Simulation summary

formula  symmetry  theory  Sommerfeld coefficient γ [mJ/(mol K²)]
Rh3InPbS2  R-3m  PBEsol with the coupling to phonons  5.37
Th$_2$Ge  I4/mcm  PBEsol with the coupling to phonons  5.99
YIrP  I4$_1$md  PBEsol with the coupling to phonons  6.06
BaHg  Pm-3m  PBEsol with the coupling to phonons  4.54
IrZn2  P4/mmm  PBEsol with the coupling to phonons  2.85
Sc$_3$Mg$_5$  Im-3m  PBEsol with the coupling to phonons  22.05
BaAlGe  P6$_3$/mmc  PBEsol with the coupling to phonons  7.91
CdIn3Sb4  P-43m  PBEsol with the coupling to phonons  9.22